Simulation summary

IrRe (space group Pmma, no. 51) / PBE / shear modulus 231 GPa / Young's modulus 575 GPa
B3 magnesium telluride / r²SCAN+rVV10 / shear modulus 13 GPa / Young's modulus 35 GPa
Li2N3Cl (space group P21/m, no. 11) / PBE / shear modulus 5 GPa / Young's modulus 12 GPa
CrAl3O6 (space group R3, no. 146) / r²SCAN+U / shear modulus 152 GPa / Young's modulus 379 GPa